DFT results

Calculations on Ag2CuSiTe4 (I-4) with r2SCAN+rVV10 yield a Cu–Te nearest-neighbor distance of 2.54 Å, a Si–Te nearest-neighbor distance of 2.54 Å and an Ag–Te nearest-neighbor distance of 2.73 Å. With r2SCAN+rVV10, we obtain for cubic BCl15Pa6 (Im-3m) a Pa–B nearest-neighbor distance of 2.58 Å and a Pa–Cl nearest-neighbor distance of 2.72 Å. With DFT-r2SCAN, we obtain for tetragonal erbium vanadium oxide ErVO4 (I4_1/a) a V–O nearest-neighbor distance of 1.72 Å and an Er–O nearest-neighbor distance of 2.32 Å. With r2SCAN+rVV10, we obtain for rhombohedral copper platinum telluride Cu3Pt3Te8 (R-3m) a Cu–Te nearest-neighbor distance of 2.54 Å and a Pt–Te nearest-neighbor distance of 2.69 Å. With r2SCAN+rVV10, we obtain for monoclinic Cl2I4ThTl2 (C2/m) a Th–Cl nearest-neighbor distance of 2.62 Å, a Th–I nearest-neighbor distance of 3.09 Å and a Tl–Cl nearest-neighbor distance of 3.34 Å. Calculations on rhombohedral rubidium lanthanum neptunium selenide Rb3La3NpSe8 (R-3m) with r2SCAN+rVV10 yield a Np–Se nearest-neighbor distance of 2.85 Å, a La–Se nearest-neighbor distance of 3.00 Å and a Rb–Se nearest-neighbor distance of 3.45 Å. With DFT-r2SCAN, we obtain for monoclinic BrGd3S8Si2 (C2/c) a Si–S nearest-neighbor distance of 2.11 Å, a Gd–Br nearest-neighbor distance of 2.86 Å and a Gd–S nearest-neighbor distance of 2.86 Å. With r2SCAN+rVV10, we obtain for monoclinic C9H15NO8 (P2_1) a H–O nearest-neighbor distance of 0.97 Å, a H–N nearest-neighbor distance of 1.02 Å, a C–H nearest-neighbor distance of 1.08 Å and a C–O nearest-neighbor distance of 1.23 Å. With DFT-r2SCAN, we obtain for monoclinic Ni-Rh compound Ni4Rh3 (C2/m) a Ni–Rh nearest-neighbor distance of 2.51 Å. Calculations on orthorhombic cesium lutetium iron oxide CsLuFeO3 (Cmcm) with r2SCAN+U yield a Fe–O nearest-neighbor distance of 1.96 Å, a Lu–O nearest-neighbor distance of 2.26 Å and a Cs–O nearest-neighbor distance of 3.14 Å. Calculations on NiPS (P21/c) with DFT-r2SCAN yield a P–S nearest-neighbor distance of 2.14 Å and a Ni–P nearest-neighbor distance of 2.24 Å. With r2SCAN+rVV10, we obtain for orthorhombic indium gallium iodide In2GaI3 (Immm) a Ga–I nearest-neighbor distance of 3.26 Å and an In–I nearest-neighbor distance of 3.39 Å. With r2SCAN+rVV10, we obtain for trigonal potassium indium thorium bromide KInThBr6 (P-31c) a Th–Br nearest-neighbor distance of 2.84 Å, an In–Br nearest-neighbor distance of 3.25 Å and a K–Br nearest-neighbor distance of 3.26 Å. Calculations on HfPdSb (Pnma) with DFT-r2SCAN yield a Pd–Sb nearest-neighbor distance of 2.65 Å and a Hf–Sb nearest-neighbor distance of 2.93 Å. Calculations on hexagonal Y-Zn-In compound YZnIn (P6_3mc) with DFT-r2SCAN yield a Zn–In nearest-neighbor distance of 2.74 Å and an Y–Zn nearest-neighbor distance of 3.02 Å. Calculations on trigonal EuGaO6Te (P-31c) with DFT-r2SCAN yield a Te–O nearest-neighbor distance of 1.93 Å, a Ga–O nearest-neighbor distance of 1.98 Å and a Eu–O nearest-neighbor distance of 2.36 Å. Calculations on PbHgMnCl6 (P-31c) with r2SCAN+U+rVV10 yield a Mn–Cl nearest-neighbor distance of 2.54 Å, a Hg–Cl nearest-neighbor distance of 2.67 Å and a Pb–Cl nearest-neighbor distance of 2.89 Å. Calculations on cubic BiFeO6RaSr (F-43m) with r2SCAN+U yield a Fe–O nearest-neighbor distance of 2.02 Å, a Bi–O nearest-neighbor distance of 2.11 Å, a Ra–O nearest-neighbor distance of 2.92 Å and a Sr–O nearest-neighbor distance of 2.92 Å. With r2SCAN+rVV10, we obtain for Cs2UAsSe6 (P-3m1) an As–Se nearest-neighbor distance of 2.65 Å, a U–Se nearest-neighbor distance of 2.69 Å and a Cs–Se nearest-neighbor distance of 3.75 Å. With DFT-r2SCAN, we obtain for monoclinic Y-Rh-Ga compound Y3RhGa3 (C2/m) a Rh–Ga nearest-neighbor distance of 2.47 Å, a minimum Ga–Ga interatomic distance of 2.58 Å and an Y–Ga nearest-neighbor distance of 2.98 Å. Calculations on trigonal barium copper iron fluoride Ba2Cu2FeF11 (P3_2) with r2SCAN+U yield a Cu–F nearest-neighbor distance of 1.87 Å, a Fe–F nearest-neighbor distance of 1.90 Å and a Ba–F nearest-neighbor distance of 2.65 Å. With DFT-r2SCAN, we obtain for monoclinic Sr-Ir-Ga compound Sr3Ir4Ga2 (C2/m) a minimum Ir–Ir interatomic distance of 2.48 Å, an Ir–Ga nearest-neighbor distance of 2.54 Å and a Sr–Ir nearest-neighbor distance of 2.97 Å. Calculations on tetragonal praseodymium nickel germanide PrNi2Ge2 (I4/mmm) with DFT-r2SCAN yield a Ni–Ge nearest-neighbor distance of 2.36 Å and a Pr–Ge nearest-neighbor distance of 3.21 Å. With r2SCAN+U, we obtain for trigonal potassium silver nickel fluoride K3Ag2NiF9 (P-3m1) a Ni–F nearest-neighbor distance of 1.97 Å, an Ag–F nearest-neighbor distance of 2.16 Å and a K–F nearest-neighbor distance of 2.97 Å. Calculations on Fe7Nb(PO4)12 (P1) with r2SCAN+U yield a P–O nearest-neighbor distance of 1.51 Å, a Fe–O nearest-neighbor distance of 1.93 Å and a Nb–O nearest-neighbor distance of 1.94 Å. Calculations on orthorhombic scandium palladium germanide Sc5Pd4Ge6 (Immm) with DFT-r2SCAN yield a minimum Ge–Ge interatomic distance of 2.45 Å, a Pd–Ge nearest-neighbor distance of 2.49 Å and a Sc–Ge nearest-neighbor distance of 2.74 Å. Calculations on monoclinic calcium magnesium hydride Ca2Mg3H10 (C2/m) with DFT-r2SCAN yield a Mg–H nearest-neighbor distance of 1.83 Å and a Ca–H nearest-neighbor distance of 2.31 Å. With r2SCAN+U, we obtain for SrCuTeO5 (C2/c) a Cu–O nearest-neighbor distance of 1.92 Å, a Te–O nearest-neighbor distance of 1.92 Å and a Sr–O nearest-neighbor distance of 2.50 Å. With DFT-r2SCAN, we obtain for tetragonal Y-Ir-In compound Y5IrIn4 (P4/mmm) an Y–Ir nearest-neighbor distance of 2.96 Å and an Y–In nearest-neighbor distance of 3.26 Å. Calculations on triclinic Al3Na4O24P6Ta (P1) with DFT-r2SCAN yield a P–O nearest-neighbor distance of 1.50 Å, an Al–O nearest-neighbor distance of 1.81 Å, a Ta–O nearest-neighbor distance of 1.95 Å and a Na–O nearest-neighbor distance of 2.30 Å. Calculations on trigonal Mg-Pd-In compound Mg2Pd4In3 (P-3m1) with DFT-r2SCAN yield a Pd–In nearest-neighbor distance of 2.72 Å and a Mg–Pd nearest-neighbor distance of 2.73 Å. Calculations on triclinic MgMn6O24P6 (P1) with r2SCAN+U yield a P–O nearest-neighbor distance of 1.49 Å, a Mn–O nearest-neighbor distance of 1.86 Å and a Mg–O nearest-neighbor distance of 2.07 Å.